Formula  Space group  Functional  Enthalpy of formation [eV atom⁻¹]
Sc3Ni8Sn  P3m1  r²SCAN  -0.42